1. α-quartz SiO2(10-10) with 7.6 vicinal silanols per nm², reaction O-H* + Si2Cl6 → O-Si(SiCl3)Cl2* + HCl (first ligand exchange; SiCl3 = trichlorosilyl), in-plane supercell area of 1.31 nm²: HSE06-D3(BJ)//r2SCAN+rVV10 (remark: not checked against measurements) ΔE_ads of the pre-reaction complex (negative when bound) -0.64 eV, ΔE from infinitely separated reactants to infinitely separated products -0.36 eV, E(separated products) − E(separated reactants) at the best site found -0.44 eV, E(adsorbed products before desorption) − E(separated reactants) -0.41 eV, energy change on desorption of the product molecule (adsorbed → gas) 0.05 eV